Calculated properties

monoclinic ZnMg$_3$O$_4$ (C2/m), under an applied pressure of 4.5 GPa by HSE06 → theoretical band gap 5.34 eV